First-principles data

- tetragonal (P4mm) PbTiO3(001) sandwiched between short-circuited Ir(001) electrodes, 16 cation planes thick, ending in TiO2 below and PbO above, fcc Ir strained to fit the film, abrupt single-domain model, at the top electrode: RPBE on r2SCAN+rVV10 geometries (remark: the same calculation in r2SCAN+rVV10 missed its lab check; carriers spilled into the film in r2SCAN+rVV10, so barriers and fields reflect a pinned band edge, not the interface; includes any change in the interface's bonding) ΔφBn on switching P from pointing toward the electrode to pointing away from it -0.21 eV
- monoclinic ZrO2 [P21/c], C on O's site next to Si on Zr's site, in its lowest form at each charge: HSE06 (remark: not checked against measurements) defect relaxation volume in charge state +2 at EF = E_VBM -1.8 Å^3, charge-state +2 relaxation volume, Fermi level pinned to the conduction band edge -2.9 Å^3, linear strain dependence of the formation energy under in-plane biaxial tension on (001), defect charge +2, Fermi level pinned at the valence band edge -19 meV/%, dE_f/dε (uniaxial stress ∥ [100], tensile ε > 0, q = +2, EF = E_VBM) -47 meV/%
- gaseous PCl2(NiPr2), name: dichloro(diisopropylamino)phosphine: binary-encounter-Bethe (BEB) theory on Hartree-Fock orbitals with an ωB97M-V threshold (remark: not checked against measurements) total ionization cross section at an incident electron energy of 10 eV 0.165 Å², total ionization cross section at an incident electron energy of 12 eV 0.773 Å², total ionization cross section at an incident electron energy of 15 eV 2.83 Å², total ionization cross section at an incident electron energy of 20 eV 8.66 Å², total ionization cross section at an incident electron energy of 30 eV 17.4 Å², total ionization cross section at an incident electron energy of 50 eV 24.8 Å²
- clean (111) surface of copper, C atom (bonded to 3 H and O; one of 4 alike) of intact adsorbed Ge(OMe)4, areal coverage of 1.14 per square nanometer: RPBE ΔSCF on r2SCAN+rVV10 geometries (remark: not checked against measurements; at best metastable, as a reacted form is lower; the hole is probably overscreened in this small cell; a charge-transfer final state, so the main line may lie higher) core-level C 1s binding-energy shift (relative to C bonded to 3 H and O in gaseous Ge(OMe)4, after adding the adsorbate-free surface's work function) -1.25 eV